First-principles data

At the r2SCAN+rVV10 level, the etch step (*O)SiF3 + ClF3(g) → *OClF2 + SiF4(g) (ClF3 breaking the last Si-O back bond; once the site has reacted with 1 HF) on a-SiO$_{2}$ surface at a coverage of 4.1 F nm⁻² (reacting Si initially has nearest neighbors F at 1.56, 1.57 and 1.57 Å and O at 1.61 Å and loses its bond to the one at 1.61 Å, 1.45 nm² cell) (remark: one patch of a glass that a learned potential made; one site of one small amorphous model; the surface is metastable, as it has a lower form) shows a change in the cell's outward dipole (at the transition state, from the surface before the step) of 0.33 e Å. According to r2SCAN+rVV10, the etch step (*O)(*Si)(*SiF)SiF + HF(g) → (*Si)(*SiF)SiF2···*OH (HF adding across the Si-O back bond; O inserted in one of its back bonds) on F/Si(100)-(2×1) with F-Si-Si-F dimers (in-plane cell area of 1.18 nm²) has a change in the cell's outward dipole (at the transition state, from the surface before the step) of -0.04 e Å, a Hirshfeld charge of the reacting Si atom (at the transition state) of 0.33 e, a Hirshfeld charge of the reacting O atom (at the transition state) of -0.21 e, a Hirshfeld charge of the reacting F atom (at the transition state) of -0.17 e, a Hirshfeld charge of the reacting H atom (at the transition state) of 0.12 e and a change in the cell's outward dipole (with the products adsorbed, from the surface before the step) of 0.03 e Å. According to r2SCAN+rVV10, the etch step (*N)3SiF + HF(g) → (*N)2SiF2 + *NH (HF breaking the Si-N back bond, with a neighbouring group of the surface as the proton's relay) on amorphous Si3N4 with 4.3 NH2 and 4.3 NH per nm² (at the Si that starts bonded to F at 1.61, N at 1.74, N at 1.74 and N at 1.75 Å, whose 1.74 Å bond breaks, 1.16 nm² cell) (remark: its edge-sharing tetrahedra may be unusually reactive; one patch of a glass that a learned potential made; one site of one small amorphous model; the surface is metastable, as it has a lower form) has a change in the cell's outward dipole (with the products adsorbed, from the surface before the step) of -0.14 e Å. According to r2SCAN+rVV10, the etch step (*GeH)(*Si)2SiH + H2O(g) → (*Si)2SiH(OH) + *GeH2 (H2O breaking the Si-Ge dimer bond) on (100)-oriented Si$_{0.5}$Ge$_{0.5}$ with a 2×1 surface whose dimer atoms each carry one H (1.22 nm² surface cell, reaction at Si breaking its 2.46 Å bond, initial-state bond distances 1.49 Å (H), 2.35 Å (Si), 2.36 Å (Si) and 2.46 Å (Ge)) (remark: one random arrangement of the alloy) has a change in the cell's outward dipole (at the transition state, from the surface before the step) of 0.37 e Å, a Hirshfeld charge of the reacting Ge atom (at the transition state) of -0.03 e, a Hirshfeld charge of the reacting Si atom (at the transition state) of 0.14 e, a Hirshfeld charge of the reacting O atom (at the transition state) of -0.14 e, a Hirshfeld charge of the reacting H atom (at the transition state) of 0.14 e and a change in the cell's outward dipole (with the products adsorbed, from the surface before the step) of 0.06 e Å.